Calculated properties

| compound | space group | case | method | remark | isotropic ²⁹Si hyperfine coupling a [MHz] | axial ²⁹Si hyperfine coupling b (A∥ = a + 2b) [MHz] |
|---|---|---|---|---|---|---|
| sinoite (Si2N2O) | - | antisite nitrogen on the oxygen sublattice neighboring an oxygen monovacancy, charge 0, spin 1/2, about Cs symmetry, nucleus: Si with 1 O at 1.62 Å and 3 N at 1.72 to 1.73 Å, 3.85 Å from the atom with the most spin, mean of 2 alike | DD-PBE0 on HSE06 geometries | the isotropic part lacks core polarization | 1.27 | -0.30 |
| Si | - | silver substitutional neighboring a hydrogen interstitial, charge +1, spin 1/2, about C1 symmetry, nucleus: Si with 3 Si at 2.31 to 2.38 Å and 1 Ag at 2.40 Å, 4.16 Å from the atom with the most spin | HSE06 | the isotropic part lacks core polarization | -21.9 | -12.3 |
| 4H-SiC | - | magnesium dopant on a silicon site neighboring a hydrogen interstitial, 4H polytype, charge +1, spin 1, on the quasi-cubic site of Si, about Cs symmetry, nucleus: Si with 4 C at 1.86 to 1.88 Å, 1.86 Å from the atom with the most spin, mean of 2 alike | DD-PBE0 on HSE06 geometries | the isotropic part lacks core polarization | 10.8 | -0.57 |
| β-Si3N4 | No. 176 | gold interstitial, charge -2, spin 1/2, about Cs symmetry, nucleus: Si with 4 N at 1.74 to 1.79 Å, 2.92 Å from the atom with the most spin | r2SCAN on HSE06 geometries | this charge is never the stable one; the isotropic part lacks core polarization | -11.6 | -0.63 |
| α-quartz SiO2 | P3221 | Al on Si's site next to interstitial F, charge -1, spin 1/2, about C1 symmetry, nucleus: Si with 4 O at 1.63 to 1.70 Å and 1 F at 1.75 Å, 1.7 Å from the atom with the most spin | r2SCAN on HSE06 geometries | the isotropic part lacks core polarization | 26.4 | -1.08 |
| HfSiO4 | I41/amd | interstitial H next to interstitial H, charge -1, spin 1/2, about C2 symmetry, nucleus: Si with 4 O at 1.63 to 1.64 Å, 2.22 Å from the atom with the most spin, mean of 2 alike | PBEsol on HSE06 geometries | this charge is never the stable one; the isotropic part lacks core polarization | 4.43 | -1.19 |
| zinc-blende SiGe | No. 216 | carbon dopant on a silicon site neighboring a silicon monovacancy, an ordered alloy, charge +1, spin 1/2, about Cs symmetry, nucleus: Si with 4 Ge at 2.40 to 2.42 Å, 6.33 Å from the atom with the most spin | DD-PBE0 on HSE06 geometries | sensitive to the k-mesh; the isotropic part lacks core polarization | -4.69 | -4.03 |